Formula	Symmetry	System	Method	Density of states within about 0.4 eV of the Fermi level [states/eV per atom]
cubic ZrCd3	Pm-3m, #221	neutral antisite cadmium on the zirconium sublattice, cell size N_atoms = 32	GAM	0.695